Simulation summary

[DFT-r2SCAN] monoclinic CsPdI3 in C2/m: average volume per atom = 45.4 Å3/atom
[r2SCAN+rVV10] chalcopyrite-type CuPN2: average volume per atom = 9.5 Å3/atom
[r2SCAN+rVV10] monoclinic CuF3 in C2/m, -1.6% biaxial strain in the (001) plane: average volume per atom = 11.6 Å3/atom
[DFT-HSE06] monoclinic K5H4F in C2/m: average volume per atom = 21.9 Å3/atom